Calculated properties

With GGA-PBEsol, we obtain for CsCrTe2 in R3m (pressurized to 0.5 GPa) a magnetization M of 0.75 μB/atom.
Calculations on Mg4PdCu2 in R-3m with GGA-PBEsol yield an electronic density of states near the Fermi level (within about 0.2 eV) of 0.366 states/eV per atom.